HSE06//r2SCAN+rVV10 predicts that the reaction O(surface) + 2 HCl(g) → 2 Cl(surface) + H2O(g) on SnO₂(110) (rutile, initially clean) following 1:2 O-to-Cl exchange of 3.1 O/nm² (1.29 nm² supercell) (remark: not checked against measurements; sensitive to the slab's thickness) has an integral reaction energy at this coverage, averaged from zero coverage of -1.75 eV and a ΔE_r averaged over the coverage interval starting at 2.3 nm⁻² and ending at this coverage of -1.11 eV.
RPBE//r2SCAN+rVV10 predicts that the reaction O(g) → O(surface) on monolayer MoS2, after adsorbing 11.5 O per nm² (1.40 nm² cell) (remark: not checked against measurements; a rebuilt layer, which a real surface needn't reach) has an integral reaction energy at this coverage, averaged from zero coverage of -3.81 eV.
r2SCAN+rVV10 predicts that the reaction 1/2 O2(g) → O(surface) on O-covered Al(100) at a coverage of 9.4 O atoms/nm², starting from the clean surface (1.27 nm² supercell) (remark: this method missed its lab check; a rebuilt layer, which a real surface needn't reach) has an integral reaction energy at this coverage, averaged from zero coverage of -4.94 eV and a ΔE_r averaged over the coverage interval starting at 6.3 nm⁻² and ending at this coverage of -5.19 eV.
r2SCAN+rVV10 gives the reaction I(g) → I(surface) on initially bare NiSi(010), in the setting Pnma, whose b is the shortest axis, after adsorbing 10.6 I per nm² (1.13 nm² cell) (remark: not checked against measurements; a rebuilt layer, which a real surface needn't reach; the starting surface has a lower form) an integral reaction energy at this coverage, averaged from zero coverage of -2.19 eV.